Simulation summary

formula  symmetry  system  method  net spin magnetisation per cell [μ_B]  maximum atom-resolved spin moment [μ_B]
Cr2N5Zr3  C2/m, monoclinic  neutral Zr vacancy (site 2 of 2), 30-atom cell  HISS  15  2.597
O4Sc2Zn  R3m, rhombohedral  N atom occupying an O lattice site (site 2 of 4), 1 in 16  LDA  1  0.599
ilmenite-type calcium metastannate  -  Co atom occupying a Ca lattice site, 1 in 8  r2SCAN  3  2.635
AlF5Tl2  Cmcm, orthorhombic  Hg atom occupying a Tl lattice site, 1 in 8  PBEsol  1  0.388